Computed values

r²SCAN+U gives FeThI5Br (Cc) a cell volume per atom of 42.6 Å^3/atom.